Calculations on an isolated slab of 8 cation layers cleaved from bulk α-Al₂O₃ (corundum, R3̄c) along the (0001) plane (O exchanged for NH on both surfaces at 1 per 20 Å² each, indexed to lattice parameters 4.8, 4.8 and 13.0 Å) with r2SCAN+rVV10 (remark: not checked against measurements) yield a tensile surface stress along the 4.75 Å in-plane lattice vector (compression negative) of -8.32 N/m, an in-plane surface stress normal to the 4.75 Å lattice vector (positive = tensile) of -8.18 N/m and an absolute shear surface stress along the 4.75 Å lattice vector of 0.29 N/m.